We ran rev-vdW-DF2 on Co(CO)2* → Co(CO)* + CO* on the Al/Co-terminated CoAl(110) surface with 13.2 preadsorbed Al atoms/nm² (cell cross-section 0.91 nm^2) and found that its Co-C distance in the transition state (breaking bond) is 2.50 Å, its magnitude of the transition state's imaginary frequency (rigid slab) is 133 cm-1, its net Bader charge on the adsorbate in the transition state is -2.58 e and its zero-point correction to the forward barrier is -0.03 eV.

We ran rev-vdW-DF2 on the reaction CoCp2* → Co(Cp)* + (Cp)* on Co/Si-terminated CoSi(100) precovered with 6.4 Cl per nm² (cell cross-section 1.56 nm^2) (remark: DFT didn't follow the whole path) and found that its Co-C distance in the transition state (breaking bond) is 2.05 Å, its magnitude of the transition state's imaginary frequency (rigid slab) is 229 cm-1, its net Bader charge on the adsorbate in the transition state is 0.58 e and its zero-point correction to the forward barrier is -0.13 eV.